Calculated properties

| Compound | System | Theory | Remark | Result |
|---|---|---|---|---|
| gas-phase reaction ZrH2 → ZrH + H | - | CCSD(T)//PBE0-D3(BJ) | not checked against measurements; a ground state's spin is unsure; spin-orbit coupling is treated only roughly | bond dissociation enthalpy at 298 K 304.7 kJ mol⁻¹ |
| gas-phase reaction GaH2(OiPr) → GaH2 + OiPr | - | CCSD(T)//PBE0-D3(BJ) | not checked against measurements | bond dissociation enthalpy at 298 K 412.0 kJ mol⁻¹ |
| gas-phase reaction Fe(CO)5 → Fe(CO)4 + CO | - | r2SCAN-D4//PBE0-D3(BJ) | this method missed its lab check; a ground state's spin is unsure | bond dissociation enthalpy at 298 K 182.1 kJ mol⁻¹ |
| gas-phase reaction AlEt3(PMe3) → AlEt3 + PMe3 | - | ωB97M-V//PBE0-D3(BJ) | this method missed its lab check | bond dissociation enthalpy at 298 K 92.9 kJ mol⁻¹; Gibbs free energy change of the reaction at 298 K and 1 bar 41 kJ mol⁻¹; Gibbs free energy change of the reaction at 500 K and 1 bar 5 kJ mol⁻¹; Gibbs free energy change of the reaction at 700 K and 1 bar -31 kJ mol⁻¹ |
| gas-phase reaction Sn(NEt2)2 → Sn(NEt2) + NEt2 | - | ωB97M-V//PBE0-D3(BJ) | not checked against measurements | bond dissociation enthalpy at 298 K 240.1 kJ mol⁻¹; Gibbs free energy change of the reaction at 298 K and 1 bar 181 kJ mol⁻¹; Gibbs free energy change of the reaction at 500 K and 1 bar 140 kJ mol⁻¹; Gibbs free energy change of the reaction at 700 K and 1 bar 99 kJ mol⁻¹ |
| gas-phase reaction ZrCl3(NiPr2) → ZrCl3 + NiPr2 | - | ωB97M(2)//PBE0-D3(BJ) | not checked against measurements | bond dissociation enthalpy at 298 K 391.2 kJ mol⁻¹ |
| the gas-phase reaction BiBr → Bi + Br | - | CCSD(T)//PBE0-D3(BJ) | not checked against measurements; spin-orbit coupling is treated only roughly | bond dissociation enthalpy at 298 K 239.4 kJ mol⁻¹ |
| gas-phase reaction As(SH)3 → As(SH)2 + SH | - | PBE0-D3(BJ) | not checked against measurements | bond dissociation enthalpy at 298 K 241.0 kJ mol⁻¹; entropy change of the reaction at 298 K and 1 bar 158 J/(mol K) |
| gas-phase reaction YF → Y + F | - | ωB97M-V//PBE0-D3(BJ) in PySCF | not checked against measurements | bond dissociation enthalpy at 298 K 665.5 kJ mol⁻¹ |
| gas-phase reaction ZrCpBr3 → ZrCpBr2 + Br | - | ωB97M-V//PBE0-D3(BJ) | not checked against measurements | bond dissociation enthalpy at 298 K 377.6 kJ mol⁻¹; Gibbs free energy change of the reaction at 298 K and 1 bar 330 kJ mol⁻¹; Gibbs free energy change of the reaction at 500 K and 1 bar 297 kJ mol⁻¹; Gibbs free energy change of the reaction at 700 K and 1 bar 264 kJ mol⁻¹ |
| gas-phase reaction LaCl2(SH) → LaCl2 + SH | - | CCSD(T)//PBE0-D3(BJ) | not checked against measurements | bond dissociation enthalpy at 298 K 384.4 kJ mol⁻¹ |
| gas-phase reaction InH2(OEt) → InH(OEt) + H | - | ωB97M-V//PBE0-D3(BJ) | not checked against measurements | bond dissociation enthalpy at 298 K 295.5 kJ mol⁻¹; Gibbs free energy change of the reaction at 298 K and 1 bar 261 kJ mol⁻¹; Gibbs free energy change of the reaction at 500 K and 1 bar 238 kJ mol⁻¹; Gibbs free energy change of the reaction at 700 K and 1 bar 214 kJ mol⁻¹ |
| gas-phase reaction CuCl(PEt3) → CuCl + PEt3 | - | r2SCAN-D4//PBE0-D3(BJ) | this method missed its lab check | bond dissociation enthalpy at 298 K 258.8 kJ mol⁻¹ |
| gas-phase reaction Ru(CO)4(py) → Ru(CO)3(py) + CO | py: pyridine | r2SCAN-D4//PBE0-D3(BJ) | this method missed its lab check | bond dissociation enthalpy at 298 K 128.8 kJ mol⁻¹ |
| gas-phase reaction TaCl4(OMe) → TaCl4 + OMe | - | r2SCAN-D4//PBE0-D3(BJ) | not checked against measurements | bond dissociation enthalpy at 298 K 379.1 kJ mol⁻¹ |
| gas-phase reaction Te(iPr)2 → Te(iPr) + iPr | - | PBE0-D3(BJ) | - | bond dissociation enthalpy at 298 K 198.7 kJ mol⁻¹; entropy change of the reaction at 298 K and 1 bar 204 J/(mol K) |